First-principles data

adsorbate-free Mo (110) facet, surface Mo atom (bonded to 10 Mo, and to 2 C and Co of the adsorbate; 0.2 Å below the adsorbate-free surface's top heavy atom) beside intact adsorbed Co(CO)3(NO), at a coverage of 0.89/nm² | r2SCAN+rVV10 | shortest bond length Mo-Mo 2.59 Å | longest bond length Mo-Mo 3.19 Å | shortest bond length Mo-C (to the adsorbate) 2.19 Å | longest bond length Mo-C (to the adsorbate) 2.20 Å | bond length Mo-Co (to the adsorbate) 2.56 Å